DFT results

InSb2Te (space group C2/m, monoclinic)
functional: r²SCAN+rVV10
band centre from the Fermi level (filled shells, Sb 5p): -3.16 eV
electrons per atom (filled shells, Te 5s): 1.8
band centre from the Fermi level (filled shells, Te 5s): -11.46 eV
electrons per atom (filled shells, Te 5p): 4.2
band centre from the Fermi level (filled shells, Te 5p): -3.11 eV